Simulation summary

Q: What does LAK on r²SCAN geometries give for an O atom (bonded to 2 In and 1 Ga; 3.59 Å from the defect) at an O vacancy holding one H (charge -1; as H on metal; the missing O was bonded to 3 In; nearest metals Ga at 1.6 Å, In at 2.1 Å, In at 2.1 Å, In at 2.2 Å and In at 3.9 Å) in amorphous oxide with a metal composition of In:Ga:Zn = 10:1:1 (remark: such values missed their lab check; a learned potential made the glass; it may ionize in a larger cell; metals trap two of the electrons, and in HSE06 such forms are almost never as stable as charge +1)?
A: The nuclear quadrupole coupling constant C_Q of ¹⁷O is 4.08 MHz.

Q: What does HSE06 on r²SCAN geometries give for a Zn atom (bonded to 3 O; 3.34 Å from the defect) at an O vacancy holding one H (charge -1; as H on metal; the missing O was bonded to 1 Ga and 2 Zn; nearest metals Ga at 1.5 Å, Zn at 1.7 Å, Zn at 1.8 Å, Zn at 2.7 Å and Ga at 3.3 Å) in amorphous In-Ga-Zn oxide (In:Ga:Zn = 1:3:6) (remark: such values missed their lab check; a learned potential made the glass; metals trap two of the electrons, and in HSE06 such forms are almost never as stable as charge +1)?
A: The ⁶⁷Zn C_Q is 56.9 MHz.

Task: estimate the r²SCAN with HSE06 band edges result for an interstitial Zn atom (Zn_i) in CaF2 (Fm-3m) (remark: a lower state may be missing).
Answer: ZPL energy for hole capture by the 0 charge state 5.91 eV, relaxation energy for hole capture in charge state 0 1.82 eV, average phonon energy for hole capture in charge state 0 51 meV, Huang–Rhys factor (lower bound) for hole capture in the 0 charge state 35.9, crossing-point barrier for nonradiative multiphonon hole capture by the center in charge state 0 2.29 eV and 300 K emission peak width (FWHM) for capture of a VBM hole by the 0 charge state 0.82 eV

Task: estimate the r²SCAN+rVV10 result for the reaction P-O + NH3 → P-NH2 + H-O of one molecule with one P-O bond in phosphorus-doped oxide (PSG) with 1 P per 8 Si (Si32P4O74 cell) (for one 1.58 Å P–O bond chosen for its low-energy transition state, attacked P coordinated by 4 O, leaving O by 2 P, P–O–P angle 132°) (remark: the glass is a bond-switching model; other bonds change too).
Answer: ZPE correction to the energy of the unreacted molecule next to the bond (relative to the free gas and bare glass) 0.18 eV